Simulation summary

## bare (001)-oriented monoclinic ZrO$_{2}$, reconstructed, recoil ejection of O from the surface, 10.22 eV primary knock-on atom O in the topmost position, 2 O–Zr bonds to the slab, directed along the normal toward vacuum, 1.07 nm² cell, 0 K, one simulation
r²SCAN molecular dynamics results
normal component of the O kinetic energy after 4.99 fs: 8.50 eV
normal component of the O kinetic energy after 10.82 fs: 5.32 eV
normal component of the O kinetic energy after 16.99 fs: 3.43 eV
normal component of the O kinetic energy after 26.04 fs: 2.27 eV
normal component of the O kinetic energy after 37.22 fs: 1.44 eV
normal component of the O kinetic energy after 50.97 fs: 0.96 eV

## aminated m-HfO$_{2}$(001) (μ-NH$_{2}$: 3.8 per nm², μ-OH: 3.8 per nm²), recoil ejection of O from the surface, O sitting 1.25 Å below the top atom, 2-fold coordinated to substrate Hf, one run after a 11.03 eV kick straight out along the normal, lateral cell area 1.06 nm², 0 K
r²SCAN molecular dynamics results
normal component of the O kinetic energy after 4.78 fs: 9.43 eV
normal component of the O kinetic energy after 10.22 fs: 6.53 eV
normal component of the O kinetic energy after 15.69 fs: 4.42 eV
normal component of the O kinetic energy after 23.75 fs: 2.97 eV
normal component of the O kinetic energy after 32.74 fs: 2.18 eV
normal component of the O kinetic energy after 43.24 fs: 1.73 eV